Q: What does PBE0-D3(BJ)//ωB97X-D3(BJ) give for gaseous HNCO (name: isocyanic acid)?
A: The vertical ionization energy is 11.65 eV and the adiabatic ionization energy is 11.49 eV.

Task: estimate the r2SCAN-D4//ωB97X-D3(BJ) result for gaseous TeOF4 (name: tetrafluorooxotellurium) (remark: not checked against measurements).
Answer: vertical ionization energy 12.56 eV, adiabatic ionization energy 11.72 eV, vertical electron affinity 2.19 eV and anion vertical detachment energy 4.94 eV

Q: What does CCSD(T)//ωB97X-D3(BJ) give for gaseous SiHF2I (name: difluoroiodosilane)?
A: The vertical ionization energy is 10.43 eV and the adiabatic ionization energy is 10.00 eV.

Q: What does ωB97M-V//ωB97X-D3(BJ) give for gaseous VF4 (name: vanadium tetrafluoride) (remark: not checked against measurements; unsure, as CCSD(T) disagrees; a structure keeps a stray imaginary mode)?
A: The vertical ionization energy is 11.20 eV.

Task: estimate the ωB97M-V//ωB97X-D3(BJ) result for gaseous Si(SiCl3)Cl2 (name: dichloro(trichlorosilyl)silicon) (remark: not checked against measurements).
Answer: vertical ionization energy 8.46 eV, vertical electron affinity 2.23 eV, adiabatic electron affinity 3.23 eV and anion vertical detachment energy 3.86 eV

Task: estimate the CCSD(T)//ωB97X-D3(BJ) result for gaseous SiH(NH2) (name: amidohydridosilicon) (remark: not checked against measurements).
Answer: vertical ionization energy 8.87 eV and adiabatic ionization energy 8.49 eV

Q: What does CCSD(T)//ωB97X-D3(BJ) give for gaseous FeI(CO) (name: carbonyliodoiron) (remark: not checked against measurements)?
A: The vertical ionization energy is 8.39 eV, the adiabatic ionization energy is 8.06 eV and the adiabatic electron affinity is 1.72 eV.

Task: estimate the B2GP-PLYP-D3(BJ)//ωB97X-D3(BJ) result for gaseous VF3 (name: vanadium trifluoride) (remark: not checked against measurements).
Answer: vertical ionization energy 10.37 eV, adiabatic ionization energy 10.02 eV, vertical electron affinity 1.33 eV, adiabatic electron affinity 1.78 eV and anion vertical detachment energy 2.35 eV